Calculated properties

YAu2Ga2(100) surface (P4/nmm, No. 129), 8.5-Å-thick slab / r2SCAN+SOC (remark: doubtful: the cells may differ in a second way, such as a distortion that only some of them made, so their differences needn't come from the stated change) / workfunction 4.1 eV
ZrTiSn(001) surface (P4/nmm, No. 129), 7.7-Å-thick slab / HSE / workfunction 3.6 eV
HfCoSi(010) surface (Pnma, No. 62), 3.8-Å-thick slab / GGA-PBEsol / workfunction 4.3 eV
Ba2Zn2Al(010) surface (C2/m, No. 12), 4.9-Å-thick slab / r²SCAN / workfunction 2.2 eV
AuAl(010) surface (Pnma, No. 62), 8.8-Å-thick slab / HSE / workfunction 4.2 eV
V5Cr3, (110) film, about 8 Å thick / HSE / workfunction 4.9 eV
Ta5Ru(110) surface (P4/mmm, No. 123), 9.1-Å-thick slab / r²SCAN / workfunction 4.7 eV
NiAu2Zn2, (001) slab, about 11 Å thick, orientation given in the ordered crystal's axes, with copper in place of the outermost zinc / optB86b-vdW / workfunction 5.0 eV
MgPb4S4Se(100) surface (Imm2, No. 44), 6.1-Å-thick slab / GGA-PBEsol / workfunction 4.1 eV
Nb5Se4(110) surface (I4/m, No. 87), 13.9-Å-thick slab / r2SCAN+SOC / workfunction 3.7 eV
Fe2Co (P-3m1), (10-10) surface, 3.4 Å film / GGA-PBEsol / workfunction 4.5 eV
Hf2Pt3Pd, (110) slab, t ≈ 7 Å, outermost Pd atoms replaced with Au / HSE / workfunction 4.4 eV
Nb4SbSe8 (F-43m), (001) surface, 15.8 Å film / optB88-vdW / workfunction 5.0 eV
Ru2Co(0001) surface (P-3m1, No. 164), 6.3-Å-thick slab / GGA-PBEsol / workfunction 5.4 eV
Au2Ag3(010) surface (Immm, No. 71), 4.1-Å-thick slab / MS-B86bl (remark: doubtful) / workfunction 4.6 eV
D1a WNi4(101) surface, 6.0-Å-thick slab / r2SCAN+rVV10 / workfunction 4.9 eV